Computed values

With r²SCAN+rVV10, we obtain for monoclinic LaSnTe3 (lanthanum tin telluride) (C2/m, #12) an E_f of -0.99 eV/atom.
With r²SCAN, we obtain for tetragonal Hf-Nb-Mn compound HfNbMn (I4mm, #107) an E_f of 0.04 eV/atom.
With r²SCAN, we obtain for Sc3MgIr8 (P3m1) an E_f of -0.73 eV/atom.
With r²SCAN+rVV10, we obtain for triclinic C14H26N4 (P-1, #2) an E_f of -0.07 eV/atom.